Task: estimate the PBE with harmonic transition-state theory and trapping result for H dissolved in W with a vacancy fraction of 8 ppm at T = 500 °C.
Answer: log10 of the apparent D in m²/s -11.88

Q: What does PBE with harmonic transition-state theory and trapping give for H in Rh containing 1000 ppm Ir at 150 °C?
A: The log10 of the apparent D in m²/s is -12.08.

Q: What does PBE with harmonic transition-state theory and trapping give for H in Cu with 2 ppm Ca at 150 °C?
A: The log10 of the apparent D in m²/s is -10.59 and the log10 of the permeability in mol/(m s Pa^½) is -16.38.

Q: What does PBE with harmonic transition-state theory and trapping give for H in Mo containing 150 ppm Sc at 95 °C?
A: The log10 of the apparent D in m²/s is -9.396.

Task: estimate the PBE with harmonic transition-state theory and trapping result for H in W with 10 ppm Ti at 295 °C.
Answer: log10 of the apparent D in m²/s -8.456 and log10 of the permeability in mol/(m s Pa^½) -17.60

Task: estimate the PBE with harmonic transition-state theory and trapping result for H in Cu containing 50 ppm Ti at 141 °C and −1.5 GPa (remark: positive pressure is hydrostatic tension).
Answer: log10 of the apparent D in m²/s -10.87 and log10 of the permeability in mol/(m s Pa^½) -17.06

Task: estimate the PBE with harmonic transition-state theory and trapping result for deuterium in copper containing 220 ppm rhodium at 160 °C.
Answer: log10 of the apparent D in m²/s -10.53 and log10 of the permeability in mol/(m s Pa^½) -16.36

Q: What does PBE with harmonic transition-state theory and trapping give for D in W with 20 ppm Ru at 300 °C?
A: The log10 of the apparent D in m²/s is -8.594 and the log10 of the permeability in mol/(m s Pa^½) is -17.64.